First-principles data

At the DFT-r2SCAN level, an atomically thin sheet of molybdenum(IV) telluride (uniaxial ΔL/L$_{0}$ = -1.6% along the in-plane direction orthogonal to a shortest lattice vector) (remark: without LO-TO splitting) shows an ω$_{max}$(Γ) of 293 1/cm.
According to optB88-vdW, HfPtTe$_{4}$ (space group P2/m, No. 10) (under an applied pressure of 1 GPa) has a computed energy band gap of 0.0 eV.
According to PET-OMat-S (machine-learned potential), AgCuAl$_{3}$ (space group P2/m, No. 10) (+0.5% axial strain in the [100] direction) has a ΔE vs. the undeformed cell of 0.095 meV/atom and a uniaxial stress (tension positive) of 0.379 GPa.
According to DFT-PBEsol, VCrB$_{7}$C (space group Pm, No. 6) has a computed energy band gap of 0.0 eV.
According to DFT-PBEsol, ordered Sn$_{0.5}$GeSi$_{1.5}$N$_{4}$ (space group Pm, No. 6) has a shortest Sn–X distance (X in the first shell) of 1.953 angstrom and a longest Sn bond length in the first coordination shell of 2.035 angstrom.
According to DFT-PBEsol, ordered Cd$_{0.5}$Zn$_{0.5}$C$_{2}$N$_{2}$S$_{2}$ (space group I-4, No. 82) (+1.2% axial strain in the [001] direction) has an effective mass of electrons of 2.51 m_e.
At the DFT-r2SCAN level, Cu$_{5}$NiSn$_{2}$ (space group Amm2, No. 38) shows a D(E) averaged from about 0.2 eV below to about 0.2 eV above E$_{F}$ of 0.380 states/eV per atom.
At the DFT-PBEsol level, ordered Sn$_{0.1}$Ge$_{0.9}$ (space group Imm2, No. 44) (+2.25% axial strain in the [100] direction) shows a lattice constant a of 4.173 angstrom, a cell parameter along the b axis of 20.39 angstrom, a cell length c of 5.717 angstrom, a theoretical density of 5.273 g/cm³, an average nearest-neighbor distance ⟨d$_{NN}$⟩ of 2.480 angstrom and a shortest Ge–X distance (X in the first shell) of 2.464 angstrom.
At the DFT-r2SCAN level, Ag$_{2}$LiScCl$_{6}$ (space group Fm-3m, No. 225) (fixed Na$_{2}$LiScCl$_{6}$ cell) shows an average nearest-neighbor distance ⟨d$_{NN}$⟩ of 2.673 angstrom and a mean Ag-site bond distance (CN = 12) of 3.493 angstrom.
At the Stillinger-Weber (force field) level, ordered HgS$_{0.6}$Se$_{0.4}$ (space group R3m, No. 160) ((0001) biaxial strain, ε = +2%) shows a volume per atom of 27 Å3/atom.
According to DFT-PBE, an atomically thin sheet of ordered MoS$_{1.5}$Se$_{0.5}$ (fixed Sn$_{2}$S$_{3}$Se cell) (remark: doubtful) has a WF of 5.4 eV.
According to MACE-MPA-0 (machine-learned potential), Li$_{2}$La$_{2}$Si$_{3}$O$_{10}$ (space group I4/mmm, No. 139) (remark: without LO-TO splitting) has an ω$_{max}$(Γ) of 1047 1/cm.